{"compound": "KBa3Hf2Nb2O12", "space_group": "R-3m", "method": "r²SCAN+rVV10", "plasma energy along the b direction [eV]": 2.13, "plasma frequency along the c axis [eV]": 0.16, "maximum plasma frequency over all directions [eV]": 2.13}
{"compound": "NaMg2Bi2", "space_group": "C2/m", "method": "r²SCAN+rVV10", "plasma energy along the b direction [eV]": 7.00, "plasma frequency along the c axis [eV]": 0.50, "maximum plasma frequency over all directions [eV]": 7.00}
{"compound": "LiHf4S7", "space_group": "R3m", "method": "r²SCAN+rVV10", "plasma energy along the b direction [eV]": 4.25, "plasma frequency along the c axis [eV]": 0.07, "maximum plasma frequency over all directions [eV]": 4.25}